r2SCAN+rVV10 gives triclinic Pb2AuI7 (#2) a m*_DOS,e of 2.53 m_0, a m*_e along the lightest axis of 0.27 m_0, a largest principal value of the conduction-band effective mass tensor of 11.64 m_0, an energy of the next band above the CBM at the same k-point, relative to the CBM of 2.17 eV, a hole density-of-states effective mass of 2.57 m_0 and a smallest principal effective mass of holes of 0.68 m_0.

r²SCAN gives orthorhombic TlAlTiO4 (#44) a m*_DOS,e of 0.62 m_0, a m*_e along the lightest axis of 0.52 m_0, a largest principal value of the conduction-band effective mass tensor of 0.81 m_0, an energy of the next band above the CBM at the same k-point, relative to the CBM of 0.69 eV, a hole density-of-states effective mass of 10.40 m_0 and a smallest principal effective mass of holes of 4.07 m_0.

r²SCAN gives rhombohedral GaAcO3 (#167) a m*_DOS,e of 0.31 m_0, a m*_e along the lightest axis of 0.30 m_0, a largest principal value of the conduction-band effective mass tensor of 0.33 m_0, an energy of the next band above the CBM at the same k-point, relative to the CBM of 1.06 eV, a hole density-of-states effective mass of 7.59 m_0 and a smallest principal effective mass of holes of 0.86 m_0.

r²SCAN predicts that La2ZnO4 (I4/mmm) has a m*_DOS,e of 0.59 m_0, a m*_e along the lightest axis of 0.52 m_0, a largest principal value of the conduction-band effective mass tensor of 0.79 m_0, an energy of the next band above the CBM at the same k-point, relative to the CBM of 1.24 eV, a hole density-of-states effective mass of 2.15 m_0 and a smallest principal effective mass of holes of 0.47 m_0.